Calculated properties

DFT (r2SCAN) run on Zr32C31 (Pm-3m) finished: net magnetic moment μ = 0.00 μB/atom
DFT (r2SCAN) run on Y3ZrN4 (C2/m) finished: shear modulus of elasticity = 143 GPa, E = 343 GPa
r²SCAN+rVV10 run on SrHfO3 (Pnma) finished: shear modulus of elasticity = 97 GPa, E = 245 GPa [measured: shear modulus = 87.9 GPa (orthorhombic perovskite, ceramic, 298 K, 91% dense, ultrasonic pulse-echo), Young's modulus = 194 GPa (perovskite)]
DFT (r2SCAN) run on YPt2Au3 (P-62m) finished: shear modulus of elasticity = 41 GPa, E = 111 GPa